With transition-state theory on r2SCAN+rVV10, we obtain for tricarbonyl(trimethylenemethane)ruthenium adsorbed on a full inhibitor layer of dichlorodimethylsilane (bound by SiMe2Cl2 → SiC2H6Cl* + Cl*; 1.7 per nm²), less one molecule per cell, on bare TiN(100) (1.78 nm² cell, gas at 10 Pa) (remark: not checked against measurements; its electronic state is in doubt; with estimated vibrations) a log10 θeq of the intact molecule at 250 °C, neglecting reactions of -4.0. Calculations on the reaction [C6H6N]H* + Ru(EtCp)2 → [C6H6N]Ru(EtCp)* + EtCpH (Ru(EtCp)2 = bis(ethylcyclopentadienyl)ruthenium) at a full inhibitor layer of aniline (bound by aniline → aniline*; 0.9 per nm²) on amorphous Al2O3 surface with 7.2 F atoms per nm² (A = 1.11 nm² per cell) with rev-vdW-DF2//r2SCAN+rVV10 (remark: not checked against measurements; one patch of a glass that a learned potential made; the slab has a lower form) yield an E(adsorbed products) − E(separated reactants) of 0.60 eV. Calculations on the reaction CoCp2 → C10H9Co* + H* (by C-H scission; CoCp2 = bis(cyclopentadienyl)cobalt) at a full inhibitor layer of butanethiol (bound by BuSH → C4H9S* + ½ H2; 6.1 per nm²), less one molecule per cell, on bare Co(0001) (1.47 nm² cell) with r2SCAN+rVV10 (remark: an unconfirmed saddle) yield a reacting C-H distance at the transition state of 1.67 angstrom, a reacting H-Co distance at the transition state of 1.54 angstrom and a reacting C-Co distance at the transition state of 1.89 angstrom. With transition-state theory on r2SCAN+rVV10, we obtain for (1-ethyl-1,4-cyclohexadiene)(ethylbenzene)ruthenium adsorbed on OH-terminated 4H-SiC(0001) (one OH per surface Si atom) (in-plane cell area 0.98 nm², pressure of the gas 10 Pa) (remark: not checked against measurements; crowded by its periodic images; on the hexagonally stacked one of this polytype's two terraces) a log10 θeq of the intact molecule at 250 °C, neglecting reactions of -6.4. With r2SCAN+rVV10, we obtain for the reaction MoOCl4 → MoOCl3* + Cl* (opening one of the surface's Si-O bonds) on low-cristobalite SiO2(101) carrying 4.9 surface-bound Cl per nm² (A = 1.63 nm² per cell) (remark: this method missed its lab check on barriers; a lower path may exist) an activation barrier from the adsorbed state of 3.46 eV and a transition-state energy relative to the separated reactants of 2.97 eV. Calculations on the reaction Ru(dmbd)(CO)3 → C9H9O3Ru* + H* (by C-H scission, on the surface's metal atoms; Ru(dmbd)(CO)3 = tricarbonyl(2,3-dimethylbutadiene)ruthenium) on bare cubic TaN(100), distorted (A = 1.54 nm² per cell) with optB88-vdW//r2SCAN+rVV10 (remark: r2SCAN+rVV10 missed its lab check on barriers; a structure isn't fully relaxed; its electronic state is in doubt; other bonds change too; the ideal slab's distortion is peculiar to this cell) yield a transition-state energy relative to the separated reactants of -1.89 eV. Calculations on the reaction LaCp3 → C15H14La* + H* (by C-H scission; LaCp3 = tris(cyclopentadienyl)lanthanum) at a full inhibitor layer of aniline (bound by aniline → C6H6N* + ½ H2; 2.7 per nm²), less one molecule per cell, on clean W(110) surface (A = 1.48 nm² per cell) with optB88-vdW//r2SCAN+rVV10 (remark: not checked against measurements) yield a transition-state energy relative to the separated reactants of -1.24 eV, an activation barrier from the adsorbed state of 0.36 eV, a shift of the transition-state energy by the inhibitor, inhibited less uninhibited surface, each at its best site of 1.47 eV and an E(adsorbed products) − E(separated reactants) of -2.23 eV. With transition-state theory on ωB97M-V//r2SCAN+rVV10, we obtain for the reaction Ru(tmm)(CO)3 → RuC7H6O3* (in which the surface's O-H bond parts; Ru(tmm)(CO)3 = tricarbonyl(trimethylenemethane)ruthenium) at a full inhibitor layer of aniline (bound by aniline + OH* → C6H6N* + H2O; 3.3 per nm²), less one molecule per cell, on hydroxylated hexagonal La2O3(0001), with 10.0 OH per nm² (1.20 nm² cell, gas at 10 Pa) (remark: not checked against measurements; other bonds change too; the slab has a lower form; the surface has many forms, and lower ones may exist; with estimated vibrations) a log10 of the reverse rate constant in s⁻¹ at 250 °C of 5.6. With transition-state theory on HSE06-D3(BJ)//r2SCAN+rVV10, we obtain for HfCl4 adsorbed on a full inhibitor layer of trichloro(propyl)silane (bound by Si(nPr)Cl3 + H* → SiC3H7Cl2* + HCl; 2.5 per nm²), less one molecule per cell, on amorphous HfO2 with 6.7 OH/nm² (in-plane cell area 1.19 nm², pressure of the gas 10 Pa) (remark: not checked against measurements; one patch of a glass that a learned potential made; with estimated vibrations) a log10 θeq of the intact molecule at 250 °C, neglecting reactions of 0.0. Calculations on H2 adsorbed on AlN(0001) terminated by 75% Al-NH2 and 25% Al-NH3, following the surface step N-H(s) + MoOCl4 → N-MoOCl3(s) + HCl (A = 1.00 nm² per cell) with transition-state theory on r2SCAN+rVV10 (remark: not checked against measurements; the polar slab has an unscreened field; the precursor's own reaction is doubtful) yield an Arrhenius activation energy of molecular desorption at 250 °C of 0.01 eV. With transition-state theory on rev-vdW-DF2//r2SCAN+rVV10, we obtain for (2,4-dimethylpentadienyl)(ethylcyclopentadienyl)ruthenium adsorbed on a full inhibitor layer of acetic acid (bound by AcOH → C2H3O2* + ½ H2; 6.7 per nm²), less one molecule per cell, on clean Cu(111) surface (in-plane cell area 1.48 nm², pressure of the gas 10 Pa) (remark: not checked against measurements; with estimated vibrations) a log10 θeq of the intact molecule at 250 °C, neglecting reactions of -10.0. With rev-vdW-DF2//r2SCAN+rVV10, we obtain for the reaction Ru(EtCp)* + H2 → RuH* + EtCpH on amorphous Ta2O5 surface with an OH density of 4.7 nm⁻² and chemisorbed O-Ru(EtCp)* formed when Ru(EtCp)(NC4H4) reacts at O-H* and releases pyrrole (A = 1.27 nm² per cell) (remark: not checked against measurements; one patch of a glass that a learned potential made; the slab has a lower form) an E(adsorbed products) − E(separated reactants) of -0.07 eV, a ΔEr for non-interacting reactants going to non-interacting products of 1.98 eV and a desorption energy of the gaseous by-product of 2.05 eV.